DFT results

1. cubic Sc4Te3Se (Fm-3m, No. 225): WC (remark: doubtful: it includes the strain energy of another functional's geometry) formation energy per atom -1.27 eV atom⁻¹
2. orthorhombic Al2NiNd (Cmcm, No. 63), uniaxial strain ε = -2% along [001]: GGA-PBEsol lattice parameter along the a axis 4.078 Å, unit-cell edge length b 10.52 Å, c lattice constant 6.773 Å, ρ 5.875 g cm⁻³, avg. NN distance r_NN 2.503 Å, shortest Al–neighbor distance in the first coordination shell 2.412 Å